Calculated properties

According to DFT-HSE06, a N_{Ga} center in α-GaN (charge +3, spin 1/2, about Cs symmetry, nucleus: Ga with 4 N at 1.94 to 1.96 Å, 3.49 Å from the atom with the most spin) has a ⁶⁹Ga quadrupole coupling constant of 4.22 MHz, an EFG asymmetry parameter η of 0.72, a spin density integrated over the atom's Voronoi cell of -0.002 electrons and a p contribution to the site's PAW-sphere spin magnetisation of -0.001 electrons.

At the DD-PBE0 on HSE06 geometries level, a V_{In} center in InGaZnO₄ (No. 10) (Ga and Zn ordered in rows, charge -1, spin 1, on the In site with 6 O at a mean 2.19 Å, about C2h symmetry, nucleus: Ga with 5 O at 1.87 to 2.17 Å, 3.7 Å from the atom with the most spin, mean of 4 alike) (remark: this charge is never the stable one) shows a ⁶⁹Ga quadrupole coupling constant of 10.4 MHz and a spin density integrated over the atom's Voronoi cell of -0.001 electrons.

At the r²SCAN on HSE06 geometries level, the Si_{Ga}-V_{Ga} associate in β-Ga₂O₃ (No. 12) (charge -1, spin 1/2, on the Ga site with 4 O at a mean 1.84 Å and the Ga site with 4 O at a mean 1.84 Å, about Cs symmetry, nucleus: Ga with 4 O at 1.84 Å, 4.24 Å from the atom with the most spin) (remark: this charge is never the stable one) shows a ⁶⁹Ga quadrupole coupling constant of 17.7 MHz and a spin density integrated over the atom's Voronoi cell of 0.004 electrons.